{"compound": "monoclinic BeNa₂B₂O₅", "space_group": "C2/c", "system": "absolute temperature 600 K", "method": "DFT (r2SCAN)", "median speed (heat carriers along the best direction) [km/s]": 2.4, "median lifetime (heat carriers along the best direction) [ps]": 0.79}
{"compound": "triclinic YNaP₂S₆", "space_group": "P1̄", "method": "DFT (r2SCAN)", "electron Frohlich coupling": 2.58, "electron polaron binding [meV]": 70, "electron polaron mass [m_e]": 1.9, "mean longitudinal polar phonon [meV]": 26}
{"compound": "BiInO3", "space_group": "Pnma", "system": "In 3d core level, reference: indium, in space group 139", "method": "DFT (r2SCAN)", "binding energy from the valence band top [eV]": 443.05, "binding energy shift [eV]": -0.85, "initial state part of the shift [eV]": -2.32, "screening part of the shift [eV]": 1.47}
{"compound": "tetragonal Ba₂TeSe₂", "space_group": "I4/mmm", "system": "mobile electrons", "method": "HSE06 + spin-orbit coupling", "Seebeck coefficient at 600 K (doping 1e+18 per cm³) [μV/K]": -588, "Seebeck coefficient at 600 K (doping 1e+19 per cm³) [μV/K]": -390, "Seebeck coefficient at 600 K (doping 1e+20 per cm³) [μV/K]": -203, "Seebeck coefficient at 600 K (doping 1e+21 per cm³) [μV/K]": -73}